La$_{2}$Pd$_{4}$AuSn$_{3}$ [P$\bar{4}$m2]
functional: r²SCAN
mean Bader basin volume V$_{Bader}$ of La: 23.3 Å^3
mean Bader basin volume V$_{Bader}$ of Pd: 22.0 Å^3
mean Bader basin volume V$_{Bader}$ of Au: 23.1 Å^3
mean Bader basin volume V$_{Bader}$ of Sn: 22.1 Å^3

BaTiSe$_{3}$ [P6$_{3}$/mmc]
functional: r2SCAN+rVV10
mean Bader basin volume V$_{Bader}$ of Ba: 27.3 Å^3
mean Bader basin volume V$_{Bader}$ of Ti: 9.4 Å^3
mean Bader basin volume V$_{Bader}$ of Se: 30.6 Å^3

Pd$_{5}$Cu$_{2}$Ga [Pbam]
functional: r²SCAN
mean Bader basin volume V$_{Bader}$ of Pd: 15.7 Å^3
mean Bader basin volume V$_{Bader}$ of Cu: 11.1 Å^3
mean Bader basin volume V$_{Bader}$ of Ga: 10.9 Å^3

TiVAl6 [P4/mmm]
functional: r²SCAN
mean Bader basin volume V$_{Bader}$ of Ti: 12.0 Å^3
mean Bader basin volume V$_{Bader}$ of V: 14.7 Å^3
mean Bader basin volume V$_{Bader}$ of Al: 15.6 Å^3

B2 CsBr
functional: r2SCAN+rVV10
mean Bader basin volume V$_{Bader}$ of Cs: 36.5 Å^3
mean Bader basin volume V$_{Bader}$ of Br: 40.8 Å^3

Mn$_{3}$TiO$_{8}$ [R$\bar{3}$m]
functional: r2SCAN+U+rVV10
mean Bader basin volume V$_{Bader}$ of Mn: 6.8 Å^3
mean Bader basin volume V$_{Bader}$ of Ti: 6.8 Å^3
mean Bader basin volume V$_{Bader}$ of O: 12.6 Å^3

ordered Zr$_{0.25}$Ti$_{0.75}$ [Cmcm]
functional: r²SCAN
mean Bader basin volume V$_{Bader}$ of Zr: 23.8 Å^3
mean Bader basin volume V$_{Bader}$ of Ti: 17.2 Å^3

CuGe [P6$_{3}$/mmc]
functional: r²SCAN
mean Bader basin volume V$_{Bader}$ of Cu: 12.8 Å^3
mean Bader basin volume V$_{Bader}$ of Ge: 17.7 Å^3

La3InO3 [C2/m]
functional: r²SCAN
mean Bader basin volume V$_{Bader}$ of La: 22.3 Å^3
mean Bader basin volume V$_{Bader}$ of In: 43.8 Å^3
mean Bader basin volume V$_{Bader}$ of O: 16.1 Å^3

BaDyFe4O7 [P21]
functional: r2SCAN+U
mean Bader basin volume V$_{Bader}$ of Ba: 24.2 Å^3
mean Bader basin volume V$_{Bader}$ of Dy: 13.6 Å^3
mean Bader basin volume V$_{Bader}$ of Fe: 10.9 Å^3
mean Bader basin volume V$_{Bader}$ of O: 14.2 Å^3

TbPtGe2 [Immm]
functional: r²SCAN
mean Bader basin volume V$_{Bader}$ of Tb: 17.1 Å^3
mean Bader basin volume V$_{Bader}$ of Pt: 22.9 Å^3
mean Bader basin volume V$_{Bader}$ of Ge: 18.6 Å^3

FrH$_{2}$ [C2/m]
functional: r2SCAN+rVV10
mean Bader basin volume V$_{Bader}$ of Fr: 45.7 Å^3
mean Bader basin volume V$_{Bader}$ of H: 14.2 Å^3

Pt$_{2}$NbGe [Pmma]
functional: r²SCAN
mean Bader basin volume V$_{Bader}$ of Pt: 19.3 Å^3
mean Bader basin volume V$_{Bader}$ of Nb: 12.4 Å^3
mean Bader basin volume V$_{Bader}$ of Ge: 15.3 Å^3

Ca$_{8}$AuZn$_{2}$ [C2/m]
functional: r²SCAN
mean Bader basin volume V$_{Bader}$ of Ca: 19.8 Å^3
mean Bader basin volume V$_{Bader}$ of Au: 65.5 Å^3
mean Bader basin volume V$_{Bader}$ of Zn: 60.9 Å^3

Ca$_{5}$Ta$_{4}$O$_{15}$ [P$\bar{3}$c1]
functional: r²SCAN
mean Bader basin volume V$_{Bader}$ of Ca: 11.7 Å^3
mean Bader basin volume V$_{Bader}$ of Ta: 9.1 Å^3
mean Bader basin volume V$_{Bader}$ of O: 13.5 Å^3

BaCu$_{3}$InS$_{4}$ [Ama2]
functional: r²SCAN
mean Bader basin volume V$_{Bader}$ of Ba: 25.4 Å^3
mean Bader basin volume V$_{Bader}$ of Cu: 14.2 Å^3
mean Bader basin volume V$_{Bader}$ of In: 18.6 Å^3
mean Bader basin volume V$_{Bader}$ of S: 25.7 Å^3

KZnPuTe$_{3}$ [Cmcm]
functional: r2SCAN+rVV10
mean Bader basin volume V$_{Bader}$ of K: 22.5 Å^3
mean Bader basin volume V$_{Bader}$ of Zn: 16.6 Å^3
mean Bader basin volume V$_{Bader}$ of Pu: 22.8 Å^3
mean Bader basin volume V$_{Bader}$ of Te: 46.1 Å^3

Ba3CaTe4 [P2/c]
functional: r2SCAN+rVV10
mean Bader basin volume V$_{Bader}$ of Ba: 29.2 Å^3
mean Bader basin volume V$_{Bader}$ of Ca: 16.1 Å^3
mean Bader basin volume V$_{Bader}$ of Te: 54.8 Å^3

cubic Laves phase NdMg$_{2}$
functional: r²SCAN
mean Bader basin volume V$_{Bader}$ of Nd: 29.9 Å^3
mean Bader basin volume V$_{Bader}$ of Mg: 25.9 Å^3

Hf$_{3}$N [P6$_{3}$22]
functional: r²SCAN
mean Bader basin volume V$_{Bader}$ of Hf: 19.3 Å^3
mean Bader basin volume V$_{Bader}$ of N: 11.6 Å^3

La$_{3}$AgZn [Cmcm]
functional: r²SCAN
mean Bader basin volume V$_{Bader}$ of La: 29.1 Å^3
mean Bader basin volume V$_{Bader}$ of Ag: 31.1 Å^3
mean Bader basin volume V$_{Bader}$ of Zn: 28.8 Å^3

Sc2InAl [Pmmm]
functional: r²SCAN
mean Bader basin volume V$_{Bader}$ of Sc: 13.3 Å^3
mean Bader basin volume V$_{Bader}$ of In: 30.2 Å^3
mean Bader basin volume V$_{Bader}$ of Al: 26.3 Å^3

MnSc$_{3}$Se$_{6}$ [R3]
functional: r²SCAN
mean Bader basin volume V$_{Bader}$ of Mn: 11.7 Å^3
mean Bader basin volume V$_{Bader}$ of Sc: 10.8 Å^3
mean Bader basin volume V$_{Bader}$ of Se: 31.9 Å^3

KMgInBr$_{6}$ [P$\bar{3}$1c]
functional: r2SCAN+rVV10
mean Bader basin volume V$_{Bader}$ of K: 22.0 Å^3
mean Bader basin volume V$_{Bader}$ of Mg: 5.9 Å^3
mean Bader basin volume V$_{Bader}$ of In: 15.1 Å^3
mean Bader basin volume V$_{Bader}$ of Br: 40.3 Å^3

LaMnPoO$_{6}$ [C2/c]
functional: r2SCAN+U
mean Bader basin volume V$_{Bader}$ of La: 19.5 Å^3
mean Bader basin volume V$_{Bader}$ of Mn: 7.9 Å^3
mean Bader basin volume V$_{Bader}$ of Po: 11.8 Å^3
mean Bader basin volume V$_{Bader}$ of O: 15.0 Å^3

Sr$_{2}$BiPuO$_{6}$ [C2/m]
functional: r2SCAN+U
mean Bader basin volume V$_{Bader}$ of Sr: 17.7 Å^3
mean Bader basin volume V$_{Bader}$ of Bi: 17.2 Å^3
mean Bader basin volume V$_{Bader}$ of Pu: 14.7 Å^3
mean Bader basin volume V$_{Bader}$ of O: 15.3 Å^3

HfFeNi$_{4}$ [F$\bar{4}$3m]
functional: r²SCAN
mean Bader basin volume V$_{Bader}$ of Hf: 12.7 Å^3
mean Bader basin volume V$_{Bader}$ of Fe: 12.7 Å^3
mean Bader basin volume V$_{Bader}$ of Ni: 12.2 Å^3

Mg$_{3}$PdGa$_{3}$Si$_{2}$ [P$\bar{6}$2m]
functional: r²SCAN
mean Bader basin volume V$_{Bader}$ of Mg: 6.2 Å^3
mean Bader basin volume V$_{Bader}$ of Pd: 24.2 Å^3
mean Bader basin volume V$_{Bader}$ of Ga: 17.9 Å^3
mean Bader basin volume V$_{Bader}$ of Si: 28.5 Å^3

Cu$_{2}$Au$_{8}$Al$_{3}$ [Cmmm]
functional: r²SCAN
mean Bader basin volume V$_{Bader}$ of Cu: 11.4 Å^3
mean Bader basin volume V$_{Bader}$ of Au: 22.7 Å^3
mean Bader basin volume V$_{Bader}$ of Al: 6.0 Å^3

RbCaCdF$_{6}$ [Imma]
functional: r²SCAN
mean Bader basin volume V$_{Bader}$ of Rb: 27.1 Å^3
mean Bader basin volume V$_{Bader}$ of Ca: 12.0 Å^3
mean Bader basin volume V$_{Bader}$ of Cd: 13.4 Å^3
mean Bader basin volume V$_{Bader}$ of F: 16.3 Å^3

NaPr$_{2}$IrO$_{6}$ [P2$_{1}$/c]
functional: r²SCAN
mean Bader basin volume V$_{Bader}$ of Na: 6.9 Å^3
mean Bader basin volume V$_{Bader}$ of Pr: 17.0 Å^3
mean Bader basin volume V$_{Bader}$ of Ir: 11.1 Å^3
mean Bader basin volume V$_{Bader}$ of O: 13.2 Å^3

CaMgSb2 [Pnma]
functional: r2SCAN+rVV10
mean Bader basin volume V$_{Bader}$ of Ca: 15.5 Å^3
mean Bader basin volume V$_{Bader}$ of Mg: 7.1 Å^3
mean Bader basin volume V$_{Bader}$ of Sb: 43.8 Å^3